DFT results

Within PET-OMAD-S (machine-learned potential), orthorhombic TiHfNbC$_3$ (space group Imm2) is found to have a bulk modulus B$_0$ of 261 GPa.